Calculated properties

F-covered monoclinic ZrO2(-111), 18.0 F atoms/nm², reaction Zr* + F* + SiH4(g) → ZrH* + SiH3F(g) at a top Zr atom (originally bonded to 6 F; already out on the surface, 6.4 Å from its lattice site), rebuilt surface, 1.33 nm² simulation cell | ωB97M-V//r2SCAN+rVV10 (remark: not checked against measurements; includes a rearrangement of the surface; the surface has many rebuilt forms, and lower ones may exist; the surface is metastable, as it has a lower form) | reaction energy of ligand uptake: 0.93 eV
(100) surface of β-ZrF4, reaction Zr(CH3COO)2* + F* + CH3COOH(g) → Zr(CH3COO)3* + HF(g) at a top Zr atom (originally bonded to 6 F), cell area 1.54 nm² | ωB97M-V//r2SCAN+rVV10 (remark: not checked against measurements) | reaction energy of ligand uptake: -0.35 eV
six-coordinate site of α-AlF3(01-12), reaction AlI2* + F* + SiI4(g) → AlI3* + SiFI3(g) at a top Al atom (originally bonded to 6 F), cell area 1.92 nm² | ωB97M-V//r2SCAN+rVV10 (remark: not checked against measurements; a state may be metastable) | reaction energy of ligand uptake: 1.60 eV
fluorinated α-Al2O3(0001) with 10.2 F/nm², reaction Al* + F* + Hacnac(g) → Al(acnac)* + HF(g) (acnac = 4-iminopent-2-en-2-olate) at a top Al atom (originally bonded to 3 F and 3 O), rebuilt surface, 1.37 nm² simulation cell | rev-vdW-DF2//r2SCAN+rVV10 (remark: not checked against measurements; the surface has many rebuilt forms, and lower ones may exist) | reaction energy of ligand uptake: -1.71 eV